Calculated properties

dangling bond on a Ge atom bound to three Si atoms in the vicinity of the unstrained Si0.75Ge0.25(001)–SiO2 interface, 0.5 Å into the Si0.75Ge0.25 from interface 2, total charge +1, reaction: Ge-H + H on an anion → bare Ge + H2 by HSE06 (remark: one path at one site in one model; may include a change elsewhere in the stack; this method missed its lab check) => transition-state energy relative to an isolated neutral dangling bond, gas-phase H2 and a hole at the valence-band maximum of Si0.75Ge0.25 0.58 eV, energy of the reaction end point, taking the isolated charge-neutral dangling bond plus H2(g) plus a hole at the Si0.75Ge0.25 VBM as zero 0.30 eV